Computed values

According to r²SCAN, B on an interstitial site at the (113) twin boundary in C54-structured TiSi2 (most stable interstitial site, one solute atom per 0.72 nm², with a the shortest axis and c the longest) (remark: not checked against measurements) has a segregation energy from an interstitial site in bulk TiSi2 (negative if bound) of -0.74 eV.
At the r²SCAN level, interstitial O at the coherent interface of C54 TiSi2(001) with O-terminated α-quartz SiO2(0001) (most stable interstitial site, one solute atom per 0.59 nm², matched at 1:1 surface cells, rotated by 0.1°, SiO2 strained by -2.9% and -3.4%, with a the shortest axis and c the longest) (remark: not checked against measurements; an idealized interface, with no sites tried inside the SiO2) shows a segregation energy from an interstitial site in bulk TiSi2 (negative if bound) of -2.89 eV.